{"compound": "amorphous InGaZnO4 with a low mass density of 4.75 g cm⁻³", "system": "O atom (bonded to 2 Ga and 1 Zn; 3.36 Å from the defect) at interstitial H (charge -1; as a hydroxyl; nearest metals Ga at 2.3 Å, Zn at 2.4 Å, In at 2.6 Å, Zn at 2.9 Å and In at 3.0 Å)", "method": "r2SCAN", "remark": "such values missed their lab check; a learned potential made the glass; metals trap two of the electrons, and in HSE06 such forms are almost never as stable as charge +1", "¹⁷O quadrupolar coupling constant C_Q [MHz]": 4.35, "asymmetry ηQ of the quadrupole coupling tensor": 0.73}